crystal, theory, remark, barrier height from the adsorbed reactant to the transition state [eV]
CF3C(O)CCO(a) → CC(CF3)O(a) + CO(a) on the iridium (211) surface, r²SCAN+rVV10//rev-vdW-DF2, the same calculation in rev-vdW-DF2 missed its lab check, 0.71
reaction MoH2(EtCp)* → MoH2* + (EtCp)* on Mo(110), rev-vdW-DF2, this method missed its lab check; a much lower path may exist; DFT didn't follow the whole path, 1.51
the reaction CH3C(O)NCH* → CH3C(O)NC* + H* on Rh(111), rev-vdW-DF2, this method missed its lab check; the saddle has no imaginary mode on a rigid slab, 0.48
decomposition of surface-bound SiHSiH to 2 surface-bound SiH fragments on the Ru(10-15) facet, r²SCAN+rVV10//rev-vdW-DF2, the same calculation in rev-vdW-DF2 missed its lab check; an adsorbate has partly split, 1.00